crystal  space group  system  functional  remark  result
MgCp2 adsorbed on bare monoclinic ZrO2(-111)  -  coverage 0.75 per nm², intact  r2SCAN+rVV10  not checked against measurements; partly dissociated, with a bond stretched by over 18%  energy of adsorption, negative when adsorption is favorable -2.50 eV
HfO2  Pca21  Sc on Hf's site next to Ta on Hf's site, charge +1, spin 1/2, about C1 symmetry, nucleus: Ta with 7 O at 1.89 to 2.21 Å, part of the defect, 3.48 Å from the atom with the most spin  PBEsol on HSE06 geometries  the electron may be partly the host's own  N↑ − N↓ in the atom's Voronoi cell -0.001 electrons
reaction SiH3N(CH3)2* → N(CH3)2* + SiH3* on Ni-terminated δ-Ni2Si(100) (axes b < a < c) precovered with 5.7 Cl per nm²  -  1.05 nm² cell  optB88-vdW//rev-vdW-DF2  the same calculation in rev-vdW-DF2 missed its lab check on clean surfaces' barriers; the layer rearranges into a higher form than its reference, and a lower one may exist; it may split as it lands  activation energy (Ea) relative to the adsorbed reactant state 0.73 eV
CHCHCCHCH on the Al/Cu-terminated η2-CuAl(001) surface, with a the longest and b the shortest cell axis  -  -  optB88-vdW//rev-vdW-DF2  the same calculation in rev-vdW-DF2 missed its lab check  E_f (vs. CH4(g), H2(g)) 5.49 eV
single Ru adatom at a square-microfaceted A step of Ru(0001) whose edge has Si in every third site  -  -  r2SCAN+rVV10  functionals disagree on its spin; the slab's magnetism may be an artefact; the added element's arrangement is assumed  relative energy of the lower-edge step site (terrace = 0) -1.153 eV
Ta2C  P-3m1  O migration by the interstitial mechanism, in the slowest direction, along [001]  r2SCAN + harmonic transition-state theory  not checked against measurements; one saddle of the network is mostly a move of host atoms, with an assumed prefactor  log₁₀ D (D in m²/s) at 100 °C -68.9; log₁₀ D (D in m²/s) at 400 °C -40.5; log₁₀ D (D in m²/s) at 800 °C -27.4; diffusion Ea (local Arrhenius slope, 400 °C) 4.72 eV; log10 D0 (D0 in m²/s, T = 400 °C) -5.2
Si(110) with a full layer of H, one on each top Si atom  -  etch step (*Si)(*SiH)2SiI + I(g) → (*SiH)2SiI2 + *Si• (I• breaking the Si-Si back bond), 1.25 nm² cell  transition-state theory on HSE06-D3(BJ)//r2SCAN+rVV10 with a ωB97M-V cluster correction  r2SCAN+rVV10 missed its lab check on barriers; semilocal DFT tends to lower or remove radicals' barriers; without the halogen atom's spin-orbit coupling  base-10 logarithm of the forward rate per unoccupied site in s⁻¹, from the gas at 1 Torr, 25 °C -4.6; base-10 logarithm of the forward rate per unoccupied site in s⁻¹, from the gas at 1 Torr, 250 °C -0.7; base-10 logarithm of the forward rate per unoccupied site in s⁻¹, from the gas at 1 Torr, 600 °C 1.3
O vacancy near the interface of a nitrided SiO2 film on Si(001)  -  1.1 Å into the amorphous SiO2 from interface 1, at a site bonded to 2 Si  HSE06  one site in one model; this method missed its lab check  U_eff = E(q+1) + E(q−1) − 2E(q) at q = +1 -2.13 eV
bare Rh(111)  -  Cl atom (bonded to W, and to 2 Rh of the surface; Cl-W 2.89 Å, Cl-surface Rh 2.43 to 2.45 Å) of intact adsorbed WOCl4, coverage 1.01 per nm²  RPBE ΔSCF on r2SCAN+rVV10 geometries  not checked against measurements; partly dissociated, with a bond stretched by over 18%; at best metastable, as a reacted form is lower  ΔBE(Cl 2p3/2) vs. Cl bonded to W in WOCl4(g) (adsorbate-free surface work function Φ added) -2.50 eV
amorphous Ga-Zn mixed oxide with a molar Ga-to-Zn ratio of 1:5  -  Zn atom (neighbours O at 1.92 and 2.05 Å; H at 1.77 Å; nearest metal Zn at 2.35 Å; 1.53 Å from the defect) at an O vacancy with one H 2.6 Å away (charge -1; as H on metal; the missing O was bonded to 1 Ga and 2 Zn; the metals nearest to the vacant site are Zn at 1.4 Å, Zn at 1.5 Å, Zn at 1.8 Å, Ga at 2.5 Å and Zn at 2.9 Å)  LAK ΔSCF on r2SCAN geometries  not checked against measurements; a learned potential made the glass; it may ionize in a larger cell; metals trap two of the electrons, and in HSE06 such forms are almost never as stable as charge +1; without the cell's charged background, about 0.2 eV higher per unit of positive charge  zinc 2p core-level binding energy minus its mean value in the film without defects 0.37 eV
rutile titanium dioxide  P42/mnm  Mn_Ti, charge -1, spin 2, about D2h symmetry, nucleus: Mn with 6 O at 1.94 to 2.09 Å, part of the defect and with the most spin  HSE06  transition-metal guests' couplings missed their lab check; the orbital term is left out, and may be large  smallest-magnitude principal value of the ⁵⁵Mn hyperfine tensor -67.2 MHz; principal value of A(⁵⁵Mn) with the second-largest magnitude -160 MHz; strongest principal component of the manganese-55 hyperfine interaction -162 MHz; ⁵⁵Mn A_iso (core-polarisation contribution) -242 MHz
α-cristobalite SiO2(101) with OSiMe3 and OH coverages of 2.4 and 2.4 nm⁻²  -  Si atom (bonded to 2 Cl, and to O of the surface) of intact adsorbed SiCl2, coverage 0.61 per nm²  HSE06 ΔSCF on r2SCAN+rVV10 geometries  its lab check passed, but had no case like this; one of several forms of this termination; at best metastable, as a reacted form is lower  Si 2p3/2 binding energy (referenced to the vacuum level of the adsorbate-free surface, calibrated to one measured line) 107.14 eV; silicon 2p3/2 core-electron binding energy shift (ΔCEBE) from the same level in the substrate -0.73 eV